- Co6NiTa2Ti2 in No. 156: BEEF-vdW computed band gap E_g 0.00 eV
- Cd4SSe2Te in No. 115, uniaxially strained by -0.5% along [001]: PBE0-1/3 computed band gap E_g 2.61 eV
- Ag2CdSnSTe3 in No. 8, Cm configuration, 50% heteroatomic pairs: HSE06 computed band gap E_g 0.85 eV
- 8H-SiC, +5.4% shear deformation between [11-20] and [1-100]: TM computed band gap E_g 1.21 eV [experiment: unstrained SiC (8H, P63mc): band gap = 2.86 eV (indirect, exciton gap)]
- IrAlO4 in No. 65: vdW-DF computed band gap E_g 0.00 eV
- greenockite (CdS), uniaxially strained by +0.5% along [1-100]: HSE06 computed band gap E_g 2.18 eV [experiment: unstrained CdS (P63mc): band gap = 2.4 eV (295 K)]
- C6H18Cl4P2Si in P21/c, at 2 GPa: HSE06+D3 computed band gap E_g 5.68 eV
- In5GaP3Sb3 in No. 156, uniaxially strained by +1.2% along [0001]: HSE06 computed band gap E_g 0.00 eV
- Pd12NiSn3 in No. 123: optPBE-vdW computed band gap E_g 0.00 eV
- TiRe2S4Se2 in No. 156: rev-vdW-DF2 computed band gap E_g 0.00 eV
- MgTiCl6 in No. 143: LDA computed band gap E_g 1.49 eV
- PbCdSTe in R3m, +3% biaxial strain in the (0001) plane: HSEsol computed band gap E_g 0.64 eV